DFT results

| Formula | Space group | Theory | Result |
|---|---|---|---|
| tetragonal Sc4SnTe3 | I4/mmm | r2SCAN+rVV10 | minimum Sc–Sn interatomic distance 2.84 Å; minimum Sc–Te interatomic distance 2.93 Å |
| orthorhombic Sr2Cu2O5 | Ima2 | r2SCAN | minimum Cu–O interatomic distance 1.82 Å; minimum Sr–O interatomic distance 2.49 Å |
| V5Ga | Cmmm | r2SCAN | first-neighbor distance r(V–V) 2.55 Å; minimum V–Ga interatomic distance 2.63 Å |
| RaCuSi2O6 | I4/mmm | r2SCAN+U | minimum Si–O interatomic distance 1.61 Å; minimum Cu–O interatomic distance 1.94 Å; minimum Ra–O interatomic distance 2.97 Å |
| Gd2PoS2 | P-3m1 | r2SCAN+rVV10 | minimum Gd–S interatomic distance 2.72 Å; minimum Gd–Po interatomic distance 3.37 Å |
| Sc9C2Bi3 | P-3m1 | r2SCAN | minimum Sc–C interatomic distance 2.27 Å; minimum Sc–Bi interatomic distance 3.21 Å |
| FeAlO4 | I41md | r2SCAN+U | minimum Fe–O interatomic distance 1.80 Å; minimum Al–O interatomic distance 1.86 Å |
| tetragonal Y5Rh4Ge10 | P4/mbm | r2SCAN | minimum Rh–Ge interatomic distance 2.43 Å; first-neighbor distance r(Ge–Ge) 2.46 Å; minimum Y–Ge interatomic distance 2.92 Å |
| Mn3Ni | Fm-3m | r2SCAN | first-neighbor distance r(Mn–Mn) 2.58 Å; minimum Mn–Ni interatomic distance 2.58 Å |
| LiTlMgF6 | P42nm | r2SCAN | minimum Mg–F interatomic distance 1.98 Å; minimum Li–F interatomic distance 2.05 Å; minimum Tl–F interatomic distance 2.16 Å |
| K2AgAsBr6 | R-3 | r2SCAN+rVV10 | minimum As–Br interatomic distance 2.65 Å; minimum Ag–Br interatomic distance 2.78 Å; minimum K–Br interatomic distance 3.28 Å |
| monoclinic Ti3Fe2Pd2As4 | Pm | r2SCAN | minimum Fe–As interatomic distance 2.41 Å; minimum Pd–As interatomic distance 2.44 Å; minimum Ti–As interatomic distance 2.49 Å |
| monoclinic K2TlMoCl8 | P2/m | r2SCAN+U+rVV10 | minimum Mo–Cl interatomic distance 2.44 Å; minimum Tl–Cl interatomic distance 2.48 Å; minimum K–Cl interatomic distance 3.00 Å |
| monoclinic RbKTe5 | Cm | r2SCAN+rVV10 | first-neighbor distance r(Te–Te) 2.81 Å; minimum K–Te interatomic distance 3.62 Å; minimum Rb–Te interatomic distance 3.64 Å |
| cubic ScNbFe4 | F-43m | r2SCAN | first-neighbor distance r(Fe–Fe) 2.46 Å; minimum Nb–Fe interatomic distance 2.89 Å; minimum Sc–Fe interatomic distance 2.89 Å |
| monoclinic C10H9ClCuN2O5 | C2/m | r2SCAN+rVV10 | minimum H–O interatomic distance 0.97 Å; minimum H–C interatomic distance 1.08 Å; minimum N–C interatomic distance 1.33 Å; minimum O–Cl interatomic distance 1.45 Å; minimum Cu–O interatomic distance 1.92 Å |
| La3MgIn | Cmcm | r2SCAN | minimum La–Mg interatomic distance 3.41 Å; minimum La–In interatomic distance 3.42 Å |
| tetragonal Cs3In2Cl7 | I4/mmm | r2SCAN+rVV10 | minimum In–Cl interatomic distance 2.67 Å; minimum Cs–Cl interatomic distance 3.41 Å |
| monoclinic Ca2ScUO6 | P21/c | r2SCAN+U | minimum Sc–O interatomic distance 2.11 Å; minimum U–O interatomic distance 2.14 Å; minimum Ca–O interatomic distance 2.33 Å |
| triclinic C6H6ClCuNO3 | P-1 | r2SCAN+rVV10 | minimum N–Cu interatomic distance 2.00 Å; minimum H–Cl interatomic distance 2.17 Å; minimum Cu–Cl interatomic distance 2.33 Å |
| orthorhombic ThWB4 | Cmmm | r2SCAN | first-neighbor distance r(B–B) 1.74 Å; minimum W–B interatomic distance 2.41 Å; minimum Th–B interatomic distance 2.78 Å |
| triclinic Pt2Ga13 | P-1 | r2SCAN | minimum Pt–Ga interatomic distance 2.43 Å; first-neighbor distance r(Ga–Ga) 2.55 Å |
| monoclinic C2H7BaO8P | P21/c | r2SCAN+rVV10 | minimum H–O interatomic distance 0.98 Å; minimum H–C interatomic distance 1.10 Å; minimum C–O interatomic distance 1.25 Å; minimum P–O interatomic distance 1.50 Å; minimum Ba–O interatomic distance 2.69 Å |
| BaTi11O20 | P-1 | r2SCAN+U | minimum Ti–O interatomic distance 1.84 Å; minimum Ba–O interatomic distance 2.68 Å |
| monoclinic Ca3Au4In7 | C2/m | r2SCAN | minimum Au–In interatomic distance 2.72 Å; minimum Ca–Au interatomic distance 3.23 Å |
| cubic K4MgPu3O12 | Im-3m | r2SCAN+U | minimum Pu–O interatomic distance 1.96 Å; minimum Mg–O interatomic distance 2.24 Å; minimum K–O interatomic distance 2.96 Å |
| cubic PtGaSi | F-43m | r2SCAN | minimum Pt–Ga interatomic distance 2.53 Å; minimum Pt–Si interatomic distance 2.53 Å |
| TaRu6In5 | Cmmm | r2SCAN | minimum Ta–Ru interatomic distance 2.71 Å; minimum Ru–In interatomic distance 2.74 Å |
| tetragonal PaU4O10 | I4/m | r2SCAN+U | minimum Pa–O interatomic distance 2.31 Å; minimum U–O interatomic distance 2.34 Å |
| triclinic Tl2Pb2IrO6 | P-1 | r2SCAN | minimum Ir–O interatomic distance 1.92 Å; minimum Pb–O interatomic distance 2.30 Å; minimum Tl–O interatomic distance 2.40 Å |
| Rb2NpS3 | C2/m | r2SCAN+rVV10 | minimum Np–S interatomic distance 2.74 Å; minimum Rb–S interatomic distance 3.13 Å |
| triclinic C20H36Sn2 | P-1 | r2SCAN+rVV10 | minimum C–H interatomic distance 1.09 Å; first-neighbor distance r(C–C) 1.38 Å; minimum Sn–C interatomic distance 2.14 Å |